Sb6Se2Te7 (Cm) by HSE06+D3 -> calculated lowest direct band-gap energy E_dir 0.394 eV